monoclinic Sn2Pb4S5Se (Pm), bromine substituting for sulfur (BrS) (site 1 of 5), 1 out of 20 / HSE06 / calculated max. energy gap near EF: 0.273 eV / calculated electronic gap between occupied and empty levels: 0.000 eV
tetragonal AlAgSiTe4 (I-4), neutral silicon vacancy (VSi), 35-atom simulation cell / HSE06 / calculated max. energy gap near EF: 1.770 eV / calculated electronic gap between occupied and empty levels: 1.770 eV